DFT results

tetragonal ErIrSi$_3$ (I4mm), +0.8% uniaxial strain along [001] by MGGAC → net magnetic moment 0.5 μB/atom
tetragonal Cu$_5$SnGe (P4/mmm) by r2SCAN → formation energy 0.1 eV/atom
orthorhombic Ge$_3$Si$_3$C$_2$ (Pmm2), -3.6% uniaxial strain along [001] by CHGNet 0.3.0 (machine-learned potential) (remark: doubtful: it relaxed to a cell whose proportions differ from the given one's by over 8%) → energy relative to the unstrained cell 4.832 meV/atom, uniaxial stress, positive in tension -2.602 GPa
V2FeCo (P4/mmm) by LDA → net magnetic moment 0.6 μB/atom